Computed values

r2SCAN run on Ag3GeI2F6 (C2/m) finished: quadrupole coupling size (I) = 507 MHz, highest NQR line (I) = 151 MHz
r2SCAN run on NaLiPbO3 (C2/m) finished: formation energy = -1.53 eV per atom
r2SCAN run on InAuCuY (F-43m) finished: calculated band gap = 0.00 eV
r2SCAN run on ZnRh5Y6 (Immm) finished: reflectance (450 nm) = 38 %, reflectance (550 nm) = 39 %, reflectance (633 nm) = 56 %, reflectance (650 nm) = 59 %
HSE06 run on TlGdSiS4 (P21) finished: calculated band gap = 3.49 eV
r2SCAN run on Tl5Te2Br (I4/mcm) finished: r2SCAN gap without the coupling = 0.27 eV
r2SCAN run on GaCo4Fe7 (P-1) finished: electrons per atom (filled shells, Fe 3d) = 6.7, band centre from the Fermi level (filled shells, Fe 3d) = -2.88 eV, electrons per atom (filled shells, Co 3d) = 7.7, band centre from the Fermi level (filled shells, Co 3d) = -2.89 eV, electrons per atom (filled shells, Ga 4s) = 1.3, band centre from the Fermi level (filled shells, Ga 4s) = -7.85 eV
r2SCAN run on PtIr2Zr (P4/mmm) finished: elastic constant (C11) = 451 GPa, elastic constant (C12) = 177 GPa, elastic constant (C13) = 200 GPa, elastic constant (C33) = 431 GPa, elastic constant (C44) = 198 GPa, elastic constant (C66) = 192 GPa
r2SCAN with spin–orbit coupling run on C7H3N2O6Rb (C2/c) finished: valence spin splitting = 0.00 meV, valence spin splitting coefficient α = 0.00 eV Å, conduction spin splitting = 0.00 meV, conduction spin splitting coefficient α = 0.00 eV Å
r2SCAN+rVV10 shifted to the HSE06 gap run on C5H6NO7V3 (P2_1) finished: refractive index at long wavelengths = 1.90, electronic permittivity = 3.59, refractive index at 589 nm = 1.97, birefringence at long wavelengths = 0.127, birefringence at 589 nm = 0.096, Abbe number = 13
r2SCAN+rVV10 run on TmHo2Tl3Se6 (C2/m) finished: hole mass (normal to the ab plane) = 0.16 m_e, hole mass (along b) = 0.46 m_e, hole mass (along a) = 0.47 m_e
r2SCAN+rVV10 run on ZnLa3O (Pm-3m) finished: elastic constant (C11) = 134 GPa, elastic constant (C12) = 36.9 GPa, elastic constant (C44) = 29.9 GPa
r2SCAN with spin–orbit coupling run on SnCuYSe3 (P2_1/m) finished: valence split off energy = 0.11 eV, valence spin splitting = 0.00 meV, valence spin splitting coefficient α = 0.00 eV Å, conduction spin splitting = 0.00 meV, conduction spin splitting coefficient α = 0.00 eV Å
r2SCAN run on Ga5Co2Ti4 (P2/m) finished: elastic constant (C46) = 3.1 GPa
r2SCAN run on Pt2MnHf (P4/mmm) finished: formation energy = -0.90 eV per atom
r2SCAN+rVV10 run on Ca3SbP (Cm) finished: nearest neighbours (Ca–P) = 2.75 Å, nearest neighbours (Ca–Sb) = 3.04 Å